First-principles data

Pd at the (11-21)[1-100] symmetric tilt grain boundary in hcp Ru, one solute atom per 0.84 nm² | r2SCAN (remark: this method missed its lab check) | segregation energy from a substitutional site in bulk Ru (negative if bound) (most stable site): -0.27 eV
F at the coincidence interface of Ru(0001) with β-Si3N4(0001), most stable interstitial site, one solute atom per 1.58 nm², matched at 25:3 surface cells, rotated by 30°, Si3N4 strained by 2.6% and 2.6% | r2SCAN (remark: not checked against measurements; an idealized interface, with no sites tried inside the Si3N4) | segregation energy from a substitutional site in bulk Ru (negative if bound): -4.14 eV
interfacial Ag in the Ru(0001)/Ti(0001) coincidence cell, substituting for Ru 1.0 Å from the interface plane, one solute atom per 1.01 nm², matched at 16:13 surface cells, rotated by 13.9°, Ti strained by 2.2% and 2.2% | r2SCAN (remark: not checked against measurements; an idealized interface, with no sites tried inside the Ti; a lower structure may exist) | segregation energy from a substitutional site in bulk Ru (negative if bound): -0.68 eV
Nb at the coincidence boundary between Ru (0001) and trigonal α-quartz SiO2 (0001) terminated by O, one solute atom per 0.82 nm², matched at 13:4 surface cells, rotated by 13.9°, SiO2 strained by -0.9% and -0.9% | RPBE (remark: not checked against measurements; an idealized interface, with no sites tried inside the SiO2; may depend strongly on the coverage) | segregation energy from a substitutional site in bulk Ru (negative if bound) (most stable site): -2.00 eV
Ni segregated to the coincidence interface between Ru(0001) and Si-terminated 3C-SiC(111), one solute atom per 0.76 nm², matched at 4:3 surface cells, rotated by 30°, SiC strained by 1.4% and 1.4% | RPBE (remark: not checked against measurements; an idealized interface, with no sites tried inside the SiC) | segregation energy from a substitutional site in bulk Ru (negative if bound) (most stable site): -0.52 eV